Formula	Space group	System	Theory	Remark	Result
hydroxylated α-Al2O3 (0001) facet with bridge-bonded OH at a surface concentration of 15.3/nm²	-	S atom (in C2H5S; bonded to C, and to Al of the surface; accepting 2 H bonds from O) of the adsorbed product of the step OH* + EtSH → SEt* + H2O, θ = 0.73 nm⁻²	r2SCAN on r2SCAN+rVV10 geometries	the product may have lower forms	Bader charge of S (ground state) -0.71 e; Bader charge of S (with the core hole, counting its charge) -0.38 e; adsorbate's gain of Bader electrons with the core hole (which overstates the charge transfer) 0.23
ruthenium (Ru)	P63/mmc	freestanding 0.21 nm thick membrane with (0001) surface orientation, made, 1-atomic-layer slab, [1-100] transport direction, 300 K	PBEsol on rescaled r2SCAN geometries	not checked against measurements	ballistic conductance per width 10.1 G₀/nm; ballistic conductance per cross-sectional area 3.68 ×10¹⁵ S/m²; ratio to the bulk's ballistic conductance per area 2.60; ratio to the bulk's conductivity (at the same constant relaxation time) 2.74; share of the ballistic conductance in the majority spin channel 41 %